Task: estimate the an independent-particle absorption spectrum (r2SCAN+rVV10, shifted to G0W0's gap) result for In2Te3 (indium telluride) in Cc (gap: G0W0, wavelength: 589, thickness: 500).
Answer: calculated offset of the absorption edge above Eg 0.16 eV, index of refraction n for 589 nm light 3.64 and 589 nm birefringence 0.162

Q: What does an independent-particle absorption spectrum (r2SCAN, shifted to HSE06's gap) give for Ba4TiAs4 (barium titanium arsenide) in P-43n (gap: HSE06, wavelength: 589, thickness: 500)?
A: The calculated offset of the absorption edge above Eg is 0.02 eV, the index of refraction n for 589 nm light is 3.64 and the 589 nm birefringence is 0.000.

Task: estimate the an independent-particle absorption spectrum (r2SCAN+U, shifted to HSE06's gap) result for Sr2BiFeO6 (strontium bismuth iron oxide) in P21/c (gap: HSE06, wavelength: 589, thickness: 500).
Answer: calculated offset of the absorption edge above Eg 0.52 eV, index of refraction n for 589 nm light 2.52 and 589 nm birefringence 0.112

Q: What does an independent-particle absorption spectrum (r2SCAN+rVV10, shifted to G0W0's gap) give for Cs3Sb2Br9 in P-3m1 (gap: G0W0, wavelength: 589, thickness: 500)?
A: The calculated offset of the absorption edge above Eg is 0.07 eV, the index of refraction n for 589 nm light is 2.19 and the 589 nm birefringence is 0.008.

Q: What does an independent-particle absorption spectrum (r2SCAN+rVV10, shifted to HSE06's gap) give for TiMoO4F2 in P21/m (gap: HSE06, wavelength: 589, thickness: 500)?
A: The calculated offset of the absorption edge above Eg is 0.28 eV, the index of refraction n for 589 nm light is 2.22 and the 589 nm birefringence is 0.210.

Task: estimate the an independent-particle absorption spectrum (r2SCAN, shifted to G0W0's gap) result for BFMgO2 in Pbca (gap: G0W0, wavelength: 150, thickness: 500).
Answer: calculated offset of the absorption edge above Eg 0.37 eV, index of refraction n for 150 nm light 1.62 and 150 nm birefringence 0.020

Q: What does an independent-particle absorption spectrum (r2SCAN, shifted to HSE06's gap) give for Be5O24Si6Zn7 in P1 (gap: HSE06, wavelength: 266, thickness: 500)?
A: The calculated offset of the absorption edge above Eg is 0.29 eV, the index of refraction n for 266 nm light is 1.74 and the 266 nm birefringence is 0.020.

Task: estimate the an independent-particle absorption spectrum (r2SCAN+rVV10, shifted to HSE06's gap) result for Ca2SnI3 (calcium tin iodide) in P3m1 (gap: HSE06, wavelength: 589, thickness: 500).
Answer: calculated offset of the absorption edge above Eg 0.42 eV, index of refraction n for 589 nm light 2.98 and 589 nm birefringence 0.616